## rhombohedral ZrTaC<sub>2</sub> (zirconium tantalum carbide) [R-3m], (10-14) slab
PET-MAD, on structures that it relaxed and DFT didn't results
remark: on (10−14), O next to Zr, H to C and Zr
barrier to splitting adsorbed H2O by a learned potential, which relaxed the structures: 0.37 eV
transition-state energy for splitting H2O by a learned potential, which relaxed the structures: -0.39 eV

## TmRuSi [Pnma], (101) surface
PET-MAD, on structures that it relaxed and DFT didn't results
remark: on (101), nearest to Ru and Tm
barrier to splitting adsorbed H2O by a learned potential, which relaxed the structures: 0.04 eV
transition-state energy for splitting H2O by a learned potential, which relaxed the structures: -0.94 eV
energy of H2O's fragments side by side by a learned potential, which relaxed the structures: -2.57 eV